tetragonal lanthanum orthoniobate, La-on-Nb antisite; r2SCAN with HSE06 band edges (remark: further charges may be stable); number of singly occupied orbitals in the 0 charge state 0.00; number of singly occupied orbitals in the -1 charge state 1; number of singly occupied orbitals in the -2 charge state 0.00
Ba2Zn3As2O2 [I4/mmm], (101) slab, outermost layer a half layer of ZnO, subsurface As, from the bulk band edges; HSE; ionization potential 4.28 eV
Y2Co2Cu [Immm], (011) slab, outermost layer a half layer of Cu, subsurface Co; r²SCAN; workfunction 3.51 eV
half-Heusler ScPtSb [F-43m], neutral Pt vacancy, Pt-rich; r²SCAN; unrelaxed formation energy E_f 2.65 eV; change in total magnetization 0.0 μB
YbGa2Al2 [I4/mmm], (001) slab, outermost layer a half layer of Yb, subsurface Ga; r²SCAN; change in distance of the outermost Yb atoms from the slab midplane on relaxation -0.24 Å
YCuSe2 [C2/m], N on Se's site, site 4i at 0.38 0 0.71; r2SCAN with HSE06 band edges; (0/-1) thermodynamic transition level above the valence band edge 0.04 eV; (0/-1) thermodynamic transition level below the conduction band edge 1.93 eV
Y2Mo1.25Ti0.75O7 [I4_1/a], randomly substituted solid solution; r2SCAN+U; volume 12.2 A^3/atom
GeSi2O6 [C2/c], N dopant on an O site, site 8f at 0.11 0.3 0.15, in the growth that favours it most; r2SCAN with HSE06 band edges (remark: further charges may be stable); formation energy with the Fermi level at midgap 3.12 eV
zircon-type lutetium vanadate, F dopant on an O site; HSE (remark: further charges may be stable); (+1/0) thermodynamic transition level above the valence band edge 3.14 eV; (+1/0) thermodynamic transition level below the conduction band edge 1.34 eV
Ag2Cd3P10 [R3m], P vacancy, site 9b at 0.18 0.82 0.24, in the growth that favours it most; r2SCAN with HSE06 band edges; formation energy with the Fermi level at midgap 1.57 eV
Mg4Te3S [Pmn2_1], (110) slab, outermost layer MgS, subsurface MgTe, from the bulk band edges; r2SCAN+rVV10; conduction band minimum below the vacuum level 2.93 eV
calcium nitride bromide (Ca2NBr) [R-3m]; r²SCAN; energy above the convex hull 0.0 meV per atom; cohesive energy (E_coh) 4.21 eV per atom; ρ 3.55 g/cc